When the (100) facet of Gd₂ZrO₅ [C2/c] is calculated with r²SCAN, the surface energy per unit area is 1.1 J m-2.

When the (211) facet of CsCl-type SmZn is calculated with r²SCAN (remark: perhaps lowered by a distortion), the surface energy per unit area is 1.1 J m-2.

We ran r²SCAN on the (101) facet of Li₂CuO₂ [Immm] and found that its surface energy per unit area is 1.1 J m-2.

When the (100) facet of Sr₄Sb₂Te [I-42d] is calculated with r²SCAN (remark: may be polar), the surface energy per unit area is 0.7 J m-2.

When the (31-1) surface of Ca2Al3Ge [Cm] is calculated with r²SCAN, the surface energy per unit area is 0.7 J m-2.

We ran PBEsol on the (10-11) facet of Zr₉O₂N₄ [P-3c1] and found that its surface energy per unit area is 2.2 J m-2.

We ran r²SCAN+U on the (10-10) facet of Cs₃Fe₂F₉ [P6₃/mmc] and found that its surface energy per unit area is 0.2 J m-2.

When the (012) surface of RaNb2O6 [P21/c] is calculated with r²SCAN, the surface energy per unit area is 0.8 J m-2.

When the (141) surface of K3InAs2 [Ibam] is calculated with r²SCAN+rVV10 (remark: perhaps lowered by a distortion), the surface energy per unit area is 0.4 J m-2.

When the (10-13) facet of ErAgSn [P6₃mc] is calculated with r²SCAN, the surface energy per unit area is 1.2 J m-2.

When the (100) facet of InV₃O₉ [C2/c] is calculated with r²SCAN, the surface energy per unit area is 0.8 J m-2.

When the (100) facet of MnCoAl₅ [Cmcm] is calculated with r²SCAN, the surface energy per unit area is 1.5 J m-2.